Simulation summary

ThCr2Si2-type Ru<sub>2</sub>BaAs<sub>2</sub> (101), slab thickness = 11.9 Å by DFT (PBEsol) -> density of states within about 0.2 eV of the Fermi energy 0.679 states/eV per atom
Nb3B2 (P4/mbm), (100) surface, 6.2 Å film by DFT (PBEsol) -> density of states within about 0.2 eV of the Fermi energy 0.859 states/eV per atom
Co2FeSi (Fm-3m), (110) surface, 4.0 Å film by DFT (PBE) (remark: doubtful) -> density of states within about 0.2 eV of the Fermi energy 0.814 states/eV per atom
palladium (001), slab thickness = 9.9 Å by DFT (PBE) -> density of states within about 0.2 eV of the Fermi energy 2.182 states/eV per atom
SnSi<sub>3</sub> (Pmma, no. 51) by DFT (PBEsol) -> density of states within about 0.2 eV of the Fermi energy 0.154 states/eV per atom
In<sub>3</sub>La (Pm-3m, no. 221) by DFT (PBEsol) -> density of states within about 0.2 eV of the Fermi energy 0.523 states/eV per atom
manganese antimonide, slab model of the (10-10) surface, around 10 angstroms thick, outermost antimony swapped out for phosphorus by DFT (LDA) -> density of states within about 0.2 eV of the Fermi energy 0.841 states/eV per atom, degree of spin polarisation around E<sub>F</sub> -13.92 %, largest on-site spin moment 3.150 μ_B
iron palladium (R-3m, no. 166) by DFT (PBE) -> density of states within about 0.2 eV of the Fermi energy 0.910 states/eV per atom, Fermi-surface average of v<sub>F</sub> 3.726 10⁵ m/s, degree of spin polarisation around E<sub>F</sub> -68.78 %, largest on-site spin moment 2.959 μ_B; vs measured: FePd (CuAuI type, P4/mmm): ordered moment 2.85 μB (for Fe)
1T-nickel ditelluride (10-10) (P-3m1, no. 164), slab thickness = 13.3 Å by DFT (PBEsol) -> density of states within about 0.2 eV of the Fermi energy 0.568 states/eV per atom
GaTi<sub>2</sub> (P6<sub>3</sub>/mmc, no. 194) by DFT (LDA) -> density of states within about 0.2 eV of the Fermi energy 1.153 states/eV per atom
TaZr<sub>2</sub>C<sub>3</sub> (001) (I4/mmm, no. 139), slab thickness = 6.9 Å by DFT (PBEsol) -> density of states within about 0.2 eV of the Fermi energy 0.290 states/eV per atom
Cd2SSe (R-3m), (11-20) surface, 5.9 Å film by DFT (r2SCAN) (remark: doubtful) -> density of states within about 0.2 eV of the Fermi energy 0.281 states/eV per atom
AlCu, (11-20) film, about 10 Å thick, with Sn for the outermost Al by LDA+SOC -> density of states within about 0.2 eV of the Fermi energy 0.225 states/eV per atom
InAg3 (I4/mmm) by PBE+D4 -> density of states within about 0.2 eV of the Fermi energy 0.310 states/eV per atom, Fermi-surface average of v<sub>F</sub> 11.59 10⁵ m/s
Al<sub>2</sub>NiRh (110) (P4/mmm, no. 123), slab thickness = 6.2 Å by DFT (r2SCAN) -> density of states within about 0.2 eV of the Fermi energy 0.454 states/eV per atom
ZrTaCN (110) (P4/mmm, no. 123), slab thickness = 4.5 Å by DFT (PBEsol) -> density of states within about 0.2 eV of the Fermi energy 0.468 states/eV per atom
CoPtO<sub>2</sub> (11-20) (R-3m, no. 166), slab thickness = 4.2 Å by DFT (PBEsol) -> density of states within about 0.2 eV of the Fermi energy 0.854 states/eV per atom
TlAs (F-43m, no. 216) by DFT (r2SCAN) (remark: doubtful) -> density of states within about 0.2 eV of the Fermi energy 0.050 states/eV per atom
TiHfGe<sub>2</sub> (Amm2, no. 38) by MS2 -> density of states within about 0.2 eV of the Fermi energy 0.418 states/eV per atom, Fermi-surface average of v<sub>F</sub> 4.159 10⁵ m/s
RuBiO<sub>3</sub> (11-20) (R3c, no. 161), slab thickness = 11.6 Å by DFT (r2SCAN) -> density of states within about 0.2 eV of the Fermi energy 0.594 states/eV per atom
Cu<sub>6</sub>Ag (001) (C2/m, no. 12), slab thickness = 17.2 Å by DFT (r2SCAN) -> density of states within about 0.2 eV of the Fermi energy 0.306 states/eV per atom
Bi<sub>2</sub>Au (111) (Fm-3m, no. 225), slab thickness = 16.4 Å by PW91 (remark: doubtful) -> density of states within about 0.2 eV of the Fermi energy 0.476 states/eV per atom
TaScC<sub>2</sub> (11-20) (R-3m, no. 166), slab thickness = 7.9 Å by DFT (PBEsol) -> density of states within about 0.2 eV of the Fermi energy 0.349 states/eV per atom
calcium carbide (001) (Cmcm, no. 63), slab thickness = 11.9 Å by DFT (LDA) -> density of states within about 0.2 eV of the Fermi energy 0.276 states/eV per atom